Calculated properties

| crystal | symmetry | system | theory | remark | result |
|---|---|---|---|---|---|
| tetragonal O3W | #129 | Ta incorporated on the W sublattice, under -1% of biaxial strain in the (001) plane, 1 in 8 | SCAN | doubtful: it includes the strain energy of another functional's geometry | substitution energy -0.7 eV |
| cubic Cl2Sr (110) surface | - | 12.2 Å film | DFT (PBE) | - | ionization energy 6.0 eV |
| ordered Zr0.25Ti0.75Si2 | #38 | neutral Ti vacancy (site 1 of 2), 36-atom cell | r2SCAN meta-GGA | - | density of states within about 0.4 eV of the Fermi level 0.248 states/eV per atom |
| hexagonal FeSe | #194 | - | DFT (PBE) | - | density of states within about 0.2 eV of the Fermi level 1.106 states/eV per atom; mean Fermi velocity 2.981 10⁵ m/s; spin polarisation near the Fermi level -42.99 %; largest spin moment on one atom 2.287 μB |
| CoGe3Pd2Ti3 (110) surface | #38 | 5.3 Å film | DFT (PBE) | - | density of states within about 0.2 eV of the Fermi level 0.767 states/eV per atom |
| In4As2PSb | P-42m | - | DFT (PBEsol) | - | volume 29 Å³ per atom |
| HgZnS2 | R3m | (11-20) surface, 6.0 Å film | DFT (PBE) | - | mean distance to the nearest neighbour 2.353 Å; distance between the film's outermost nuclei 4.534 Å; shortest distance between two atoms 2.284 Å |
| GaTe | #160 | 2D sheet, 1 layer | rSCAN | - | electron effective mass 0.27 electron masses |
| ordered ZnS0.5Se0.5 | #115 | under +3% of biaxial strain in the (001) plane | DFT (PBE) | - | lattice constant a 4.073 Å; lattice constant c 5.375 Å |
| InAlSb2 | I-42d | - | DFT (PBEsol) | - | calculated band gap 0.5 eV |
| ordered In0.5Ga0.5Se | #156 | - | PET-OMat-S+D3(BJ) (machine-learned potential) | - | volume 27 Å³ per atom |
| AsCu5O10Sb | #1 | - | MACE-MPA-0 (machine-learned potential) | - | elastic Debye temperature 303.9 K |
| Co2NiSi6 | #164 | - | r²SCAN+rVV10 | - | density of states within about 0.4 eV of the Fermi level 0.236 states/eV per atom |
| LaLuO3 (11-20) surface | #156 | 7.5 Å film | DFT (PBE) | - | electron affinity 1.4 eV |
| AlGaO4Zn | #74 | neutral antisite Zn on the Al sublattice, 28-atom cell | DFT (PBEsol) | doubtful: the moment doesn't fit the electron count, so bands are partly filled on this k-mesh | net spin moment of the cell 0.707 μB; largest spin moment on one atom 0.090 μB |
| KMo3Te3 | P63/m | (0001) surface, 6.8 Å film | DFT (PBEsol) | - | work function 4.2 eV |
| GeSb2SeTe3 | #160 | 2D sheet, 1 layer | rev-vdW-DF2 | doubtful | ionization energy 6.0 eV |
| ordered Hf0.5Zr0.5S2 | - | 2D sheet | DFT (PBE) | - | ionization energy 6.3 eV |
| rhombohedral I3Sb | - | 2D sheet, 2 layers | DFT-LDA | - | electron effective mass 0.32 electron masses |
| Hf3N4Nb | #12 | Na incorporated on the Hf sublattice (site 2 of 2), 16.7% Na | DFT (PBE) | - | density of states within about 0.4 eV of the Fermi level 0.213 states/eV per atom |
| BiSbTe3 | - | neutral antisite Te on the Bi sublattice in a sheet, 20-atom cell, from the pure elements | DFT (PBEsol) | - | formation energy 1.1 eV |
| Na3Bi | - | (10-10) film, about 9 Å thick, with Li for the outermost Na | DFT (PBEsol) | - | electron affinity 3.4 eV |
| Al2NiPt (110) surface | #47 | 8.5 Å film | DFT (PBEsol) | - | work function 4.7 eV |
| Ag2GaLi | #225 | - | DFT-LDA | - | density of states within about 0.4 eV of the Fermi level 0.269 states/eV per atom |
| Br2LaZr | #160 | 2D sheet, 1 layer | PBE+D3(BJ) | - | cleavage energy 0.3 J/m² |
| ordered Cd0.75Zn0.25Se | #215 | - | PBE+D3(BJ) | doubtful: it includes the strain energy of another functional's geometry | formation energy -0.6 eV per atom |
| Si2Sr (001) surface | #212 | 6.5 Å film | revTPSS | doubtful: it includes the strain energy of another functional's geometry | surface energy 0.9 J/m² |
| TiPdSi2 | Pmc21 | (010) surface, 14.3 Å film | DFT (PBEsol) | - | work function 4.7 eV |
| BaIr2P2 | I4/mmm | Rb substituting for Ba, 1 in 5 | r²SCAN+rVV10 | doubtful: it includes the strain energy of another functional's geometry | substitution energy 1.3 eV |
| Ta2Sn2Se3S5 | - | sheet | DFT (PBEsol) | - | density of states within about 0.4 eV of the Fermi level 0.315 states/eV per atom; energy of mixing from TaSnS4 and TaSnSe4 as such sheets -7.057 meV/atom |
| H2LiN | #138 | Mn incorporated on the Li sublattice, 25% Mn | PBE+D2 | doubtful: the moment doesn't fit the electron count, so bands are partly filled on this k-mesh | net spin moment of the cell 4.258 μB; largest spin moment on one atom 3.551 μB |
| AsClTa | #187 | S incorporated on the Cl sublattice, 1 in 8 | PET-OMat-S (machine-learned potential) | doubtful: it includes the strain energy of another functional's geometry | substitution energy -0.8 eV |